{"compound": "Na2ScSbTe4", "space_group": "P2/m, #10", "system": "Sn incorporated on the Sb sublattice (Sn_Sb), 1 out of 4", "method": "r²SCAN", "substitution energy [eV]": -0.1}